DFT results

W at the coincidence interface of Ru(0001) with N-terminated WC-type TaN(0001), most stable site, one solute atom per 1.01 nm², matched at 16:13 surface cells, rotated by 13.9°, TaN strained by 2.2% and 2.2%; DFT-r2SCAN (remark: an idealized interface, with no sites tried inside the TaN); distance from the W solute to the nearest N atom: 2.05 angstrom; distance from the W solute to the nearest Ru atom: 2.62 angstrom; Bader charge of solute W: 1.35 e; Hirshfeld-projected local moment on the W impurity atom: 0.00 Bohr magnetons; tungsten solute atomic volume from Voronoi analysis: 12.4 Å³